Computed values

| Compound | Space group | Method | Remark | Result |
|---|---|---|---|---|
| scandium hafnium nitride Sc4HfN4 | #87 | r2SCAN meta-GGA | - | ħω_p (intraband, unscreened) 3.41 eV; minimum Drude plasma frequency over polarization directions 2.71 eV; energy of the lowest-lying plasmon 14.06 eV; negative of the ratio of the real to the imaginary part of the permittivity at 633 nm 0.42; solar energy absorption of an opaque layer 54 %; daylight transmission at 10 nm thickness 58 % |
| La-Rh-Au compound La4Rh2Au | #122 | r2SCAN meta-GGA | - | NN La–Rh separation 2.76 Å; NN La–Au separation 3.03 Å |
| Y-Ag-Al compound YAg6Al4 | #187 | r2SCAN meta-GGA | metallic, and in good metals electrons carry most of the heat | bulk-to-shear modulus ratio 3.23; longitudinal sound velocity 4.41 km s⁻¹; transverse elastic wave velocity vt 2.07 km s⁻¹; average speed of sound 2.33 km s⁻¹; Debye temperature TD 264 K; minimum lattice contribution to the thermal conductivity 0.69 W/mK |
| indium chromium fluoride In2CrF5 | #2 | HSE06 hybrid DFT | - | calculated min. direct gap 1.62 eV |
| manganostibite (AsMn7O12Sb) | - | r2SCAN+U | - | valence band edge splitting ΔEv between spin channels 0.11 eV; opposite-spin CBM relative to the overall CBM 0.04 eV |
| Mn-Fe-Pt compound Mn2FePt8 | #12 | r2SCAN meta-GGA | - | mean atomic volume 15 Å³/atom |
| Ca-Pd-Al compound Ca3Pd4Al2 | #12 | r2SCAN meta-GGA | - | average atomic basin volume of calcium from Bader analysis 14.8 Å^3; average atomic basin volume of palladium from Bader analysis 30.0 Å^3; average atomic basin volume of aluminum from Bader analysis 13.5 Å^3 |
| Y-Ag-Au compound Y2AgAu2 | #127 | r2SCAN meta-GGA | - | density of states at the Fermi energy including spin-orbit interaction 0.61 per eV per atom |
| lanthanum rhodium arsenide LaRhAs | #187 | r2SCAN meta-GGA | - | bandwidth of hyperbolic dispersion 0.18 eV; average interband contribution to Im(ε) in the 800–2500 nm range 19 |
| sodium copper arsenide Na3CuAs3 | #12 | r2SCAN meta-GGA | - | reflectance (λ = 450 nm) 30 %; reflectance (λ = 550 nm) 28 %; reflectance (λ = 633 nm) 33 %; reflectance (λ = 650 nm) 32 % |
| Mo-Pd compound MoPd5 | #189 | r2SCAN meta-GGA | - | enthalpy of formation 0.0 eV atom⁻¹ |
| MgSeO3·6H2O | R3 | HSE06 hybrid DFT | - | calculated bandgap 6.7 eV |